Calculated properties

compound & symmetry & system & theory & remark & result \\
\hline
TaSi2C3 & P3m1 & +2% uniaxial strain along [0001], other dimensions held & HSE & - & DOS near EF (about ±0.2 eV) 0.274 states/eV per atom; E_strain 6.478 meV/atom; uniaxial stress σ (positive in tension) 8.711 GPa \\
Ga₄AlN₄Sb & R3m & - & MS-B86bl & - & DOS near EF (about ±0.2 eV) 0.114 states/eV per atom \\
Al₅N₂As₂Sb & R3m & on the lattice of Ga5N2As2Sb & r²SCAN & doubtful & DOS near EF (about ±0.2 eV) 0.061 states/eV per atom \\
BaZn₄Si₃ & P4/mmm & - & mBEEF & - & DOS near EF (about ±0.2 eV) 0.209 states/eV per atom \\
BaPtGe₃ & I4mm & - & WC & - & DOS near EF (about ±0.2 eV) 0.348 states/eV per atom \\
MoGe & P2₁3 & - & HSE12 & - & DOS near EF (about ±0.2 eV) 0.457 states/eV per atom \\
Si3C2Ge & Imm2 & - & HSE & - & DOS near EF (about ±0.2 eV) 0.112 states/eV per atom \\
Ba₂HfFeO₆ & Fm3̄m & - & SCAN & - & DOS near EF (about ±0.2 eV) 0.145 states/eV per atom; near-EF spin polarization 100 %; largest on-site spin moment 3.536 μ_B \\
BaPtAlSn2 & Imm2 & - & r²SCAN+SOC & - & DOS near EF (about ±0.2 eV) 0.305 states/eV per atom \\
Lu₂ScInO & P4/mmm & - & r²SCAN+rVV10 & - & DOS near EF (about ±0.2 eV) 0.666 states/eV per atom \\
WAs₂ & C2/m & +2% uniaxial strain along [010] & MS2 & - & DOS near EF (about ±0.2 eV) 0.404 states/eV per atom \\
Sc₂PC & R3̄m & on the lattice of Sc2PO & r²SCAN & - & DOS near EF (about ±0.2 eV) 0.527 states/eV per atom; mean Fermi speed 5.048 10⁵ m/s; ħω_p (directional average) 5.333 eV; Drude plasma frequency for light polarized in the basal plane 5.480 eV; c-axis Drude plasma frequency 5.028 eV; direction-averaged ρλ 10.00 10⁻¹⁶ Ω m² \\
ordered Hf₀.₅Ti₀.₅Se₂ & P2/m & - & optB88-vdW & - & DOS near EF (about ±0.2 eV) 0.204 states/eV per atom \\
LaRuRh & Imma & - & HISS & - & DOS near EF (about ±0.2 eV) 0.462 states/eV per atom \\
Co2MnAl & P4/mmm & - & optB88-vdW & - & DOS near EF (about ±0.2 eV) 0.473 states/eV per atom; mean Fermi speed 2.775 10⁵ m/s; near-EF spin polarization 79.16 %; largest on-site spin moment 2.747 μ_B \\
Ni₇Ge & Fm3̄m & - & LDA & - & DOS near EF (about ±0.2 eV) 1.382 states/eV per atom; near-EF spin polarization -51.25 %; largest on-site spin moment 0.457 μ_B \\